Compound & System & Method & Remark & Stable charge with the Fermi level at the VBM of monoclinic HfO2 [e] & Stable charge with the Fermi level at the CBM of monoclinic HfO2 [e] \\
\hline
V_O + H near the interface of m-HfO$_2$(001) on amorphous SiO$_2$ & distance from interface 1 into the amorphous SiO$_2$: 0.6 Å & DFT (r2SCAN) & one site in one model; shallow levels aren't counted; the passivant doesn't stay bonded at the defect; a nearby site is lower; a lower state of another sort isn't counted; includes a wider rearrangement of the stack; its rebonding leaves an atom further out short of a bond & 3 & -1 \\